Simulation summary

[LDA] ScCr4C4 (I4/m): electronic density of states near the Fermi level (within about 0.2 eV) = 0.792 states/eV per atom
[GGA-PBEsol] Co3Pt (I4/mmm), -3% uniaxial strain along [001]: cell length a = 3.649 Å, lattice parameter c = 13.97 Å, crystallographic density Dx = 13.28 g/cm³, nearest-neighbor distance averaged over all atoms = 2.524 Å, shortest bond length from Co to its first coordination sphere = 2.524 Å, longest Co bond length in the first coordination shell = 2.580 Å